With DFT (PBEsol), we obtain for wolframite InTaO4 (-1% biaxial strain in the (010) plane) an onset of strong absorption (10 per μm) of 4.147 eV, a reflectance at 589 nm of 16.36 %, a refractive index at 589 nm of 2.359, an extinction coefficient at 589 nm of 0.000, a refractive index at 193 nm of 1.976 and an extinction coefficient at 193 nm of 1.563. With hybrid DFT (HSE06), we obtain for rhombohedral Ga3Al2P4Sb (R3m) (-0.75% biaxial strain in the (11-20) plane) an onset of strong absorption (10 per μm) of 3.011 eV, a reflectance at 589 nm of 28.46 %, a refractive index at 589 nm of 3.287, an extinction coefficient at 589 nm of 0.019, a refractive index at 193 nm of 1.813 and an extinction coefficient at 193 nm of 2.973.